{"compound": "MoSi₂", "space_group": "I4/mmm, No. 139", "system": "C11b phase, under uniaxial compressive stress along [001]", "method": "DFT-r2SCAN", "deformation energy (12% compressive strain) [meV/atom]": 429.2, "deformation energy (14% compressive strain) [meV/atom]": 609.6, "deformation energy (16% compressive strain) [meV/atom]": 826.6}
{"compound": "AlN (wurtzite), B content 8.33% of cation sites", "system": "film orientation (0001), 0% biaxial strain, single quasi-random Al₄₄B₄N₄₈ supercell, mono-domain", "method": "DFT-r2SCAN", "remark": "not checked against measurements", "piezoelectric constant e33 [C m⁻²]": 1.34, "piezoelectric constant e31 [C m⁻²]": -0.51, "piezoelectric constant e15 [C m⁻²]": -0.22, "e31,f [C m⁻²]": -0.89}
{"compound": "rock salt AlN with Zn on 4.17% of the cation sites and Si on 4.17% of the cation sites", "system": "stress-free, one quasi-random Al44Zn2Si2N48 cell", "method": "DFT-PBEsol", "remark": "the same calculation in r2SCAN+rVV10 missed its lab check", "energy difference from the wurtzite phase, E − E_wurtzite [meV per formula unit]": 267.1}
{"compound": "Au", "space_group": "Fm3̄m, No. 225", "system": "Sn_Au defect", "method": "DFT-PBEsol", "remark": "this method missed its lab check", "relaxation volume ΔV_rel [Å^3]": 5.2, "dE_f/dε for biaxial strain in the (111) plane, tension positive [meV/%]": -36, "∂E_form/∂ε for [100] uniaxial loading with free lateral relaxation, tensile strain positive [meV/%]": -4}
{"compound": "(001) silicon with Hf₀.₅Zr₀.₅O₂ over an interlayer of SiO₂", "system": "Hf atom (bonded to 6 O at 1.97 to 2.38 Å; 3.5 Å into the amorphous Hf0.5Zr0.5O2 from the SiO2/Hf0.5Zr0.5O2 interface nearest the channel's lower face) in a stack", "method": "r2SCAN ΔSCF on HSE06 geometries", "remark": "atoms' shifts narrowly missed their lab check; one small model of the interface; a final state kept from drawing electrons into an empty level; the frozen core made Hf's shifts 21% too large in test molecules", "Hf 4f binding energy shift relative to the average inside the amorphous Hf₀.₅Zr₀.₅O₂ [eV]": 0.14}
{"compound": "GaF₃(011̄2) (5-fold-coordinated site)", "system": "reaction Ga(acac)* + F* + Hacac(g) → Ga(acac)2* + HF(g) at a top Ga atom (originally bonded to 5 F), periodic surface cell, 2.01 nm² in area", "method": "ωB97M-V//r2SCAN+rVV10", "remark": "not checked against measurements; a state may be metastable", "reaction energy of the ligand's uptake [eV]": -0.06}
{"compound": "fluorine incorporated in place of oxygen in an amorphous oxide of In, Ga and Zn in the atomic ratio 2:1:2", "system": "original O-site coordination: 1 Ga + 2 In at 1.90, 2.04 and 2.11 Å, respectively", "method": "HSE06 (relaxed in HSE06)", "remark": "a learned potential made the glass; not checked against measurements; one site in one model", "V_O filling energy per ½F₂ (charge 0 vacant, +1 occupied, εF at the CBM, negative if energy is released) [eV]": -3.98, "V_O filling energy per ½F₂ (charge +2 vacant, +1 occupied, εF at the CBM, negative if energy is released) [eV]": -3.71}
{"compound": "baddeleyite (ZrO₂)", "system": "Oᵢ defect, most stable configuration of each charge state", "method": "DD-r2SCAN", "remark": "not checked against measurements", "algebraically smallest eigenvalue of Pij, the elastic dipole tensor, in the 0 charge state (positive if the crystal expands) [eV]": 2.3, "middle principal value of the elastic dipole tensor Pij at q = 0 (positive = expands the crystal) [eV]": 4.6, "highest principal component of the elastic dipole tensor, P_max (charge state 0, positive for expansion of the host) [eV]": 5.9}
{"compound": "loss of one CH₃C(CH₂)CH₃ ligand from Ru(CH₃C(CH₂)CH₃)F₄* to form RuF₄* and CH₃C(CH₂)CH₃* on aluminum-terminated RuAl(100)", "method": "RPBE//rev-vdW-DF2", "remark": "this method puts whole depositions too far uphill", "ΔE_rxn (species adsorbed separately) [eV]": 0.46}
{"compound": "the gas-phase ion-pair formation e⁻ + NEtMe2 → CH3N(CH2)CH2CH3⁺ + H⁻ + e⁻", "system": "parent molecule: ethyldimethylamine", "method": "ωB97M-V//ωB97X-D3(BJ)", "remark": "not checked against measurements", "thermochemical threshold at 0 K [eV]": 8.49}
{"compound": "gas-phase ion-pair formation e⁻ + InH2(OMe) → InH(OMe)⁺ + H⁻ + e⁻", "method": "CCSD(T)//ωB97X-D3(BJ)", "remark": "not checked against measurements", "thermochemical threshold at 0 K [eV]": 9.22}
{"compound": "Cl-adsorbed Al(100) (θ = 0.8 Cl/nm², initially adsorbate-free surface)", "system": "removal of one surface atom as AlCl(g), periodic surface cell, 1.27 nm² in area", "method": "RPBE//r2SCAN+rVV10", "remark": "not checked against measurements; an upper bound", "minimum removal energy over the sites sampled, any ligands coming from the surface [eV]": 1.57}
{"compound": "In-Ga-O in the amorphous phase (In:Ga at. ratio 1:5)", "system": "Ga atom (neighbours O at 1.83, 1.88, 1.97, 2.01 and 2.04 Å; H at 2.05 Å; nearest metal Ga at 2.98 Å; 2.03 Å from the defect) at an O vacancy holding one H (charge 0; as H on metal; the missing O was bonded to 3 Ga; nearest metals Ga at 1.8 Å, Ga at 2.0 Å, Ga at 2.7 Å, Ga at 3.1 Å and Ga at 3.4 Å)", "method": "DFT-r2SCAN", "remark": "a learned potential made the glass; this form is never the stable one in HSE06", "integrated s spin density within the atom's PAW sphere [electrons]": 0.005, "p-orbital spin population in the atom's PAW sphere [electrons]": 0.005, "l = 2 spin population in the atom's PAW augmentation sphere [electrons]": 0.002}
{"compound": "Ru", "space_group": "Fm-3m", "system": "Be on Ru's site at the intrinsic stacking fault on (111), relative to its site in the bulk", "method": "PBEsol on rescaled r2SCAN geometries (VASP)", "remark": "not checked against measurements", "site energy at 1.1 Å from the fault center (hexagonal stacking) [eV]": 0.121, "relative energy of the site with local cubic stacking at a distance of 3.2 Å from the middle of the fault [eV]": 0.029, "relative energy of the site with local cubic stacking at a distance of 5.4 Å from the middle of the fault [eV]": -0.066}
{"compound": "HfZrO₄", "space_group": "Cmmm, No. 65", "system": "C_Hf defect", "method": "r2SCAN with HSE06 band edges", "remark": "the host's gap may be too narrow; the carriers probably lie mostly on the host's atoms", "trap level Et − Ev (0/2−) [eV]": 4.10, "trap depth Ec − Et (0/2−) [eV]": 1.20}
{"compound": "W5Si3", "space_group": "I4/mcm", "system": "W on Si's site paired with one Si vacancy", "method": "DFT-r2SCAN", "remark": "not checked against measurements; a lower path may exist", "migration volume along c [Å^3]": 8.3, "Vineyard prefactor of the jump rate, c-axis hop [THz]": 0.81, "absolute value of the imaginary vibrational frequency at the transition state for the jump along the c axis [THz]": 6.7}
{"compound": "amorphous InGaZnO_x (In/Ga/Zn molar ratio 1/1/2)", "system": "metal atom (of those within 4 Å) whose 1s level changes most at interstitial H (charge +1)", "method": "r2SCAN ΔSCF", "remark": "not checked against measurements; a learned potential made the glass; without the cell's charged background, about 0.2 eV higher per unit of positive charge; some sites include a lasting rearrangement of the glass", "In 3d binding energy minus its mean value in the defect-free film (averaged over 4 In sites) [eV]": 0.16, "min. ΔBE(In 3d) (4 In sites, vs. mean In BE of the defect-free film) [eV]": -0.01, "shift in In 3d core-electron binding energy (ΔCEBE) from the In average of the film without defects, maximum of 4 indium sites [eV]": 0.24, "Zn 2p binding energy minus its mean value in the defect-free film (averaged over 12 Zn sites) [eV]": 0.21, "min. ΔBE(Zn 2p) (12 Zn sites, vs. mean Zn BE of the defect-free film) [eV]": -0.28, "shift in Zn 2p core-electron binding energy (ΔCEBE) from the Zn average of the film without defects, maximum of 12 zinc sites [eV]": 0.59}
{"compound": "reaction Ru(EtCp)* → Ru* + (EtCp)* on Ru/Si-terminated CsCl-type RuSi(110)", "method": "harmonic transition-state theory on RPBE//rev-vdW-DF2", "log10 of the forward rate coefficient in s⁻¹ at 200 °C": -14.4, "log10 of the forward rate coefficient in s⁻¹ at 300 °C": -9.6, "log10 of the forward rate coefficient in s⁻¹ at 400 °C": -6.3, "log10 of the reverse rate constant in s⁻¹ at 300 °C, per site at unit coverages": 9.8}
{"compound": "CHC(O)O/Rh(111) adsorption system", "method": "RPBE//rev-vdW-DF2", "remark": "the same calculation in rev-vdW-DF2 missed its lab check", "formation energy (gas-phase references: CH₄, H₂O, H₂) [eV]": 4.16}
{"compound": "B3-type AlN with Ga at 50% cation-site occupancy", "system": "stress-free, Al₂₄Ga₂₄N₄₈ SQS supercell, one configuration", "method": "DFT-r2SCAN", "remark": "the same calculation in HSE06 missed its lab check", "calculated band gap (counting any defect levels) [eV]": 3.4}
{"compound": "an O vacancy holding two H in amorphous In2O3", "system": "mean over sites", "method": "HSE06 (relaxed in HSE06)", "remark": "a learned potential made the glass; not checked against measurements", "H incorporation energy per atom in the vacancy, referenced to H₂ gas, charge +2 when empty and 0 when filled, Fermi level at the CBM (negative is favorable) [eV]": 0.97}
{"compound": "amorphous InGaZnO_x (In/Ga/Zn molar ratio 1/2/1)", "system": "In atom (bonded to 5 O at 2.03 to 2.24 Å), pristine, quenched model 3", "method": "DFT-r2SCAN", "remark": "such values missed their lab check, which had only other elements; a learned potential made the glass", "¹¹⁵In NQCC (C_Q) [MHz]": 191, "η (EFG)": 0.29}
{"compound": "the aqueous equilibrium [Cu(H2O)4]⁺ + C5H5N ⇌ [Cu(C5H5N)(H2O)2]⁺ + 2 H2O", "system": "ligand, in any protonation state: pyridine", "method": "ωB97M-V/SMD//B3LYP-D4 with 12 explicit outer waters", "remark": "this method missed its lab check; the method's mean absolute error on like measurements is 1.8 log units", "log K for binding at 25 °C": 4.4, "ΔrG⦵(25 °C) [kJ/mol]": -25.3}
{"compound": "3C-SiC:Te (F-43m, [Te] = 3.0×10²¹ cm⁻³, 6.25% of C sites)", "system": "neutral dopants arranged periodically, fixed undoped r2SCAN cell, without spin-orbit interaction", "method": "DFT-r2SCAN", "remark": "not checked against measurements", "EF − E_CBM of the pure host at equal electron concentration with a homogeneous compensating background charge [eV]": 1.413}
{"compound": "clean NiAl(110)", "system": "surface Ni atom (bonded to 6 Al and 4 Ni, and to Br of the adsorbate; 0.2 Å below the adsorbate-free surface's top heavy atom; one of 2 alike) beside reacted SiBr4 (split into Br3Si (on Al and Ni) and Br (on Al and Ni)), adsorbate coverage of 1.08 per nm²", "method": "r2SCAN on r2SCAN+rVV10 geometries", "remark": "other products may be lower", "Q_Bader of Ni (ground state) [e]": -1.43, "final-state partial charge on Ni from Bader analysis, including the charge of the core hole [e]": -0.65}
{"compound": "cubic BP", "system": "Sn_P defect", "method": "DFT-HSE06", "remark": "this charge state isn't settled", "r_min(Sn–B), charge state q = +1 [angstrom]": 2.12, "off-center displacement of Sn (charge state +1) [angstrom]": 0.06}
{"compound": "cubic Y₂O₃", "system": "Al_Y defect, most stable configuration of each charge state", "method": "DFT-r2SCAN", "remark": "not checked against measurements", "trap level Et − Ev (0/−) [eV]": 4.52, "dε(0/-1)/dP, referenced to the VBM [meV/GPa]": 21, "∂(E_CBM − ε(0/-1))/∂P [meV/GPa]": 7}
{"compound": "monoclinic HfO₂", "system": "Hᵢ–C_O, charge +3, on the O site with 3 Hf at 2.04 to 2.14 Å, atom: O with 1 C at 1.46 Å and 3 Hf at 2.20 to 2.32 Å, 1.5 Å from the defect", "method": "DFT-r2SCAN", "QTAIM atomic charge of O in the ground state [e]": -1.24, "Δq_Bader(O) relative to the pristine bulk [e]": 0.11}
{"compound": "m-HfO₂(001) between two Ti₃AlC(001) contacts", "system": "Al atom (bonded to 12 Ti at 2.82 to 3.06 Å; 4.1 Å into the electrode from the electrode's outer plane) in a stack", "method": "LAK ΔSCF on r2SCAN geometries", "remark": "atoms' shifts narrowly missed their lab check; one small model of the interface; the stack's own moments are left out; the frozen core made Al's shifts 12% off in test molecules", "shift in Al 2p binding energy from its average over the electrode's interior aluminum atoms [eV]": 0.07}
{"compound": "Mo(CO)₆/Ge(100)-(2×1)-H (one H bonded to each dimer atom)", "system": "coverage 0.78 × 10¹⁴ cm⁻², molecular state", "method": "HSE06-D3//r2SCAN+rVV10", "remark": "not checked against measurements", "E_ads (negative for stable adsorption) [eV]": -0.59}
{"compound": "the gas-phase dissociative ionization e⁻ + PO2I → POI⁺ + O + 2 e⁻", "method": "r2SCAN-D4//ωB97X-D3(BJ)", "remark": "not checked against measurements", "thermochemical threshold at 0 K [eV]": 14.86}
{"compound": "amorphous InGaZnO_x (In/Ga/Zn molar ratio 1/4/1)", "system": "Ga atom (with a share of the trapped electrons; neighbours O at 1.91, 1.94, 1.96 and 2.17 Å; nearest metal Ga at 2.96 Å; 1.65 Å from the defect) at an O vacancy (charge 0; the missing O was bonded to 3 Ga; nearest metals Ga at 1.5 Å, Ga at 1.7 Å, Ga at 2.3 Å, Ga at 3.1 Å and Zn at 3.1 Å)", "method": "DFT-r2SCAN", "remark": "not checked against measurements; a learned potential made the glass; with the core hole its sign may differ", "Ga 1s binding energy shift without final-state effects, relative to the Ga average in the defect-free film [eV]": 0.45, "initial-state gallium 1s core-electron binding energy minus that of the same atom without the defect [eV]": 0.22}